First-principles data

Within PBE, a Ga_Si center in ordered Sn0.25Si0.25Ge0.5 (space group No. 115) (dopant: Ga, 25%) is found to have a lattice constant a of 4.177 Å, a lattice constant c of 5.959 Å, a mean distance from the doped site to its 4 nearest neighbours of 2.494 Å and a change in volume per atom of 1.132 %.

MoSeTe (space group No. 12) was studied in rev-vdW-DF2, where its lattice constant a equals 27.96 Å, its lattice constant b equals 3.426 Å, its lattice constant c equals 5.922 Å, its density equals 7.210 g/cm³, its mean distance to the nearest neighbour equals 2.602 Å and its β of the conventional cell equals 100.8 °.

Within PBE, a Bi_As center (next to 3 Ga and 1 In) in InGa4P2As3 (space group No. 160) (dopant: Bi, 8.33%) is found to have a lattice constant a of 4.080 Å, a lattice constant c of 50.16 Å, a mean distance from the doped site to its 4 nearest neighbours of 2.711 Å and a change in volume per atom of 1.868 %.

Within PBEsol, In substituting for Si in Ge3Si (space group Pmn21) (1 in 8) is found to have a lattice constant a of 3.968 Å, a lattice constant b of 6.572 Å, a lattice constant c of 6.858 Å, a mean distance from the doped site to its 4 nearest neighbours of 2.567 Å and a change in volume per atom of 1.772 %.

Within r²SCAN, a Ge_N center in a sheet of BN (1-in-16 replacement) is found to have a lattice constant a of 2.509 Å, a height between the outermost atoms of 1.901 Å, a mean distance from the doped site to its 3 nearest neighbours of 1.998 Å and a change in area per atom of 0.609 %.

Within PBE, a Li_Cu center in ScCu2 (space group No. 139) (1-in-18 replacement) is found to have a lattice constant a of 3.311 Å, a lattice constant c of 8.442 Å, a mean distance from the doped site to its 10 nearest neighbours of 2.765 Å and a change in volume per atom of 0.693 %.

Within PBE, TiNbRu4Al2 (space group No. 166) is found to have a lattice constant a of 4.340 Å and a lattice constant c of 21.26 Å.

Within r²SCAN, ordered In0.75Ga0.25P (space group No. 215) is found to have a lattice constant a of 5.790 Å.

C15 ScIr2 (space group No. 227) was studied in PBEsol, where its lattice constant a equals 7.324 Å. Experiment gives ScIr2 (Fd-3m) a = 7.346 Å (C15 Cu2Mg type).

A Nb_W center in tetragonal WO3 (space group No. 130) (1-in-8 replacement) was studied in PBEsol, where its lattice constant a equals 5.360 Å, its lattice constant c equals 7.837 Å, its mean distance from the doped site to its 5 nearest neighbours equals 1.925 Å and its change in volume per atom equals 3.519 %.

Within PBE, In2MnFeO6 (space group P-6m2) is found to have a lattice constant a of 3.392 Å and a lattice constant c of 12.19 Å.

Within rev-vdW-DF2, ordered Sn0.5Ge0.5Se (space group No. 26) is found to have a lattice constant a of 4.033 Å, a lattice constant b of 4.443 Å, a lattice constant c of 11.34 Å, a density of 5.708 g/cm³, a mean distance to the nearest neighbour of 2.636 Å and a mean spacing of the layers of 5.670 Å.